Simulation summary

trigonal CaCd₂Sb₂ (101̄1) surface [P3̄m1], film thickness 14.2 Å by optB86b-vdW => electron affinity (EA) 4.06 eV